crystal, space group, lab value, functional, G-modulus [GPa], E [GPa]
Hf₂SiAs₃, P4̄m2, -, r2SCAN meta-GGA, 61, 157
In₂SnSe, R3m, -, r2SCAN+rVV10, 11, 30
B8 MnO, -, "MnO (Fm-3m): shear modulus = 67.6 GPa (350 K); MnO (cubic, Fm-3m): Young's modulus = 173 GPa (polycrystal, 293 K, isotropic average from single-crystal data)", r2SCAN+U, 58, 155
MgTeO3, P-31c, -, r2SCAN+rVV10, 29, 69
NiB₂O₄, C2/c, -, r2SCAN+U, 125, 313
HgCdGeSiP₄, I4̄, -, r2SCAN+rVV10, 41, 106
YMn₂IrPd₂, Pmmm, -, r2SCAN meta-GGA, 59, 154
Rb₂Pt₃TiI₆Cl₆, P1̄, -, r2SCAN meta-GGA, 5, 13